Computed values

monoclinic Li₄Zn₇Sn₃P₁₀ (C2)
functional: r2SCAN+rVV10
magnetic moment per atom: 0.00 μB per atom

rhombohedral Li₆Zn₅Si₂ (R3m)
functional: r2SCAN+rVV10
magnetic moment per atom: 0.00 μB per atom

YPt2 (Fd-3m)
functional: r2SCAN+rVV10
magnetic moment per atom: 0.00 μB per atom

ilmenite-type MgGeO₃
functional: hybrid DFT (HSE06)
magnetic moment per atom: 0.00 μB per atom

wurtz-stannite Li₂CdSiS₄
functional: r2SCAN+rVV10
magnetic moment per atom: 0.00 μB per atom

ThRu3Si2 (P6/mmm)
functional: DFT (r2SCAN)
magnetic moment per atom: 0.00 μB per atom

HgBr2 (R-3m)
functional: r2SCAN+D4
magnetic moment per atom: 0.00 μB per atom

tetragonal SrSnSb₂ (P4/mmm)
functional: r2SCAN+rVV10
magnetic moment per atom: 0.00 μB per atom

Ba3Al2F12 (Pnnm)
functional: DFT (r2SCAN)
magnetic moment per atom: 0.00 μB per atom

orthorhombic CrAsO₄ (Cmmm)
functional: DFT (r2SCAN)
magnetic moment per atom: 0.00 μB per atom

half-Heusler MgPtSb
functional: DFT (r2SCAN)
magnetic moment per atom: 0.00 μB per atom

orthorhombic SnIBr (Pnma)
functional: optB86b-vdW
magnetic moment per atom: 0.00 μB per atom

monoclinic Ca₃C₃S (Cm)
functional: DFT (r2SCAN)
magnetic moment per atom: 0.00 μB per atom

rhombohedral CaLuTe₂ (R-3m)
functional: r2SCAN+rVV10
magnetic moment per atom: 0.00 μB per atom

Ti2Co3Si (R-3m)
functional: DFT (r2SCAN)
magnetic moment per atom: 0.00 μB per atom

monoclinic CaAlNbO₅ (C2/c)
functional: r2SCAN+rVV10
magnetic moment per atom: 0.00 μB per atom

Li3PrSb2 (P-3m1)
functional: DFT (r2SCAN)
remark: 4f moments left out
magnetic moment per atom: 0.00 μB per atom

orthorhombic KGeBrCl₂ (Pna2₁)
functional: DFT (r2SCAN)
magnetic moment per atom: 0.00 μB per atom

tetragonal WO₂ (I4₁/amd)
functional: DFT (r2SCAN)
magnetic moment per atom: 0.00 μB per atom

monoclinic NiSiP₄ (P2/m)
functional: DFT (r2SCAN)
magnetic moment per atom: 0.00 μB per atom

rhombohedral AuPbSn (R3m)
functional: DFT (r2SCAN)
magnetic moment per atom: 0.00 μB per atom

cubic TaRu₃C (Pm-3m)
functional: DFT (PBEsol)
magnetic moment per atom: 0.00 μB per atom

cubic MgPtSe (F-43m)
functional: DFT (r2SCAN)
magnetic moment per atom: 0.00 μB per atom

orthorhombic YThP₂ (Pmmn)
functional: DFT (r2SCAN)
magnetic moment per atom: 0.00 μB per atom

orthorhombic K₂MoO₃F₂ (Pna2₁)
functional: DFT (r2SCAN)
magnetic moment per atom: 0.00 μB per atom

rhombohedral BaCdBO₃ (R-3m)
functional: HSE06+D3
magnetic moment per atom: 0.00 μB per atom

α-GaPO₄
functional: DFT (PBEsol)
magnetic moment per atom: 0.00 μB per atom

Li8Hg (P-31m)
functional: DFT (r2SCAN)
magnetic moment per atom: 0.00 μB per atom

orthorhombic BeO (Pbca)
functional: DFT (r2SCAN)
magnetic moment per atom: 0.00 μB per atom

tetragonal ScAl₂ (I4₁/amd)
functional: DFT (LDA)
magnetic moment per atom: 0.00 μB per atom

monoclinic Ca(OH)F (P2₁/m)
functional: PBE0
magnetic moment per atom: 0.00 μB per atom

purple plague (AuAl₂)
functional: DFT (LDA)
magnetic moment per atom: 0.00 μB per atom